Simulation summary

When AgPd3S4 [P42/m] is calculated with HSE06, the calculated band gap Eg is 0.00 eV.
When Ba2(O2)F2 [P21/c] is calculated with HSE06, the calculated band gap Eg is 5.06 eV.
When K6Na14MgTl18 [Pm-3] is calculated with HSE06, the calculated band gap Eg is 0.23 eV.
When MgNiCo5O12 [P1] is calculated with HSE06, the calculated band gap Eg is 2.48 eV.
When BaRh6Ge3Si [P-6m2] is calculated with r²SCAN, the calculated band gap Eg is 0.00 eV.
When NiRu2Ir2 [C2/c] is calculated with r²SCAN, the calculated band gap Eg is 0.00 eV.
When Ra2MnPaO6 [I4/mmm] is calculated with HSE06, the calculated band gap Eg is 3.08 eV.
When Na3Cu2SbO6 [C2/m] is calculated with HSE06, the calculated band gap Eg is 3.89 eV.
When Cs2RbGe2Br7 [C2/m] is calculated with HSE06, the calculated band gap Eg is 1.76 eV.
We ran r²SCAN on Nb3Rh2Ir3 [Pmmm] and found that its calculated band gap Eg is 0.00 eV.
When AgAlBr2Cl2 [P1] is calculated with HSE06, the calculated band gap Eg is 4.71 eV.
We ran HSE06 on BaInF5 [Immm] and found that its calculated band gap Eg is 7.19 eV.
We ran HSE06 on NiSeS [P3m1] and found that its calculated band gap Eg is 0.00 eV.
When La2Ag3In5 [Cmc21] is calculated with r²SCAN, the calculated band gap Eg is 0.00 eV.
We ran HSE06 on C15H9BrCrO3 [P-1] and found that its calculated band gap Eg is 3.69 eV.
When C28H18Br4CoF2N2O2 [C2] is calculated with HSE06, the calculated band gap Eg is 2.98 eV.
We ran HSE06 on AgCuSbTe3 [P21/m] and found that its calculated band gap Eg is 0.00 eV.
We ran HSE06 on TiGeSe [P4/nmm] and found that its calculated band gap Eg is 0.00 eV.
We ran r2SCAN+rVV10 on Li2TlGaSe4 [I-4] and found that its calculated band gap Eg is 1.69 eV.
When LaCo3Cr4O12 [Im-3] is calculated with HSE06, the calculated band gap Eg is 2.29 eV.
When PrCo2In [Pmma] is calculated with r²SCAN (remark: 4f levels left out), the calculated band gap Eg is 0.00 eV.
When SiSe (silicon monoselenide) [Imma] is calculated with GW (G₀W₀@HSE06), the calculated band gap Eg is 1.45 eV.
When ordered TiI1.5Cl1.5 [Amm2] is calculated with HSE06, the calculated band gap Eg is 2.24 eV.
We ran r²SCAN on RuIrGaAl [F-43m] and found that its calculated band gap Eg is 0.00 eV.
We ran r²SCAN on Y3Zn4Al2 [C2/m] and found that its calculated band gap Eg is 0.00 eV.
When MnIn2F5 [Pbcn] is calculated with r2SCAN+U, the calculated band gap Eg is 0.00 eV.
When RbSb(AsO4)2 [P-3] is calculated with HSE06, the calculated band gap Eg is 4.42 eV.
We ran r²SCAN on La4Au2O [Cmce] and found that its calculated band gap Eg is 0.00 eV.
We ran r²SCAN on Pd5AuTe [P4/mmm] and found that its calculated band gap Eg is 0.00 eV.
When BaF4 [P21/m] is calculated with HSE06, the calculated band gap Eg is 3.13 eV.
We ran HSE06 on TlYMnSe3 [Cmcm] and found that its calculated band gap Eg is 2.43 eV.
When NaLa2(CO3)3F [P-6m2] is calculated with HSE06, the calculated band gap Eg is 6.02 eV.